Br2PPb2Rb [P-6m2], (0001) biaxial strain, ε = -1%
functional: PBE
lattice parameter a: 4.258 Å
cell length c: 12.63 Å
mass per unit volume: 5.784 g/cm³
avg. NN distance rNN: 3.179 Å
minimum distance from Br to its nearest neighbors: 3.373 Å
maximum distance from Br to its first-shell neighbors: 3.376 Å

MoSSe [P63mc]
functional: PBE+D3(BJ)
lattice parameter a: 3.210 Å
cell length c: 12.35 Å
mass per unit volume: 6.234 g/cm³
avg. NN distance rNN: 2.443 Å

C7GeSi8 [Pm], +0.75% [010] uniaxial strain
functional: PBEsol
lattice parameter a: 5.523 Å
cell length b: 3.158 Å
cell length c: 10.49 Å
mass per unit volume: 3.461 g/cm³
avg. NN distance rNN: 1.915 Å
minimum distance from Ge to its nearest neighbors: 2.190 Å

Ba4FeNiO8 [Pc]
functional: PBE
lattice parameter a: 6.124 Å
cell length b: 7.709 Å
cell length c: 11.52 Å
mass per unit volume: 5.479 g/cm³
avg. NN distance rNN: 2.040 Å
β angle of the conventional unit cell: 118.0 degrees

Al2BGa3N6 [Cm], at a pressure of 6 GPa
functional: PBEsol
lattice parameter a: 11.13 Å
cell length b: 3.023 Å
cell length c: 7.267 Å
mass per unit volume: 5.041 g/cm³
avg. NN distance rNN: 1.782 Å
minimum distance from B to its nearest neighbors: 1.599 Å

FeNiSi2 [Pmn21], -3% biaxial strain in the (001) plane
functional: PBEsol
lattice parameter a: 2.841 Å
cell length b: 5.139 Å
cell length c: 6.131 Å
mass per unit volume: 6.333 g/cm³
avg. NN distance rNN: 2.246 Å
minimum distance from Si to its nearest neighbors: 2.233 Å

SnGeSb4Te8, sheet
functional: PBE
lattice parameter a: 4.323 Å
cell length b: 7.508 Å
avg. NN distance rNN: 3.021 Å
geometric thickness (center to center of the outermost atoms): 11.02 Å

Hg5S3SeTe [Imm2], at 8 GPa
functional: PBE
lattice parameter a: 4.233 Å
cell length b: 4.233 Å
cell length c: 29.02 Å
mass per unit volume: 8.339 g/cm³
avg. NN distance rNN: 2.538 Å
average of the 4 shortest interatomic distances from the Hg site: 2.569 Å

MoNb [R-3m]
functional: PBEsol
lattice parameter a: 3.071 Å
cell length c: 12.29 Å
mass per unit volume: 9.374 g/cm³
avg. NN distance rNN: 2.709 Å

PdPtSi [Pm], (001) biaxial strain, ε = +0.75%
functional: PBEsol
lattice parameter a: 6.436 Å
cell length b: 3.546 Å
cell length c: 6.434 Å
mass per unit volume: 12.87 g/cm³
avg. NN distance rNN: 2.436 Å
minimum distance from Pt to its nearest neighbors: 2.376 Å

BrH3O, ultrathin sheet
functional: PBE
lattice parameter a: 4.949 Å
cell length b: 5.956 Å
average of the 3 shortest interatomic distances from the Br site: 2.058 Å

CGe8Si7 [Cm], at a pressure of 2 GPa
functional: LDA
lattice parameter a: 12.49 Å
cell length b: 3.777 Å
cell length c: 13.11 Å
mass per unit volume: 4.307 g/cm³
avg. NN distance rNN: 2.249 Å
minimum distance from Ge to its nearest neighbors: 2.023 Å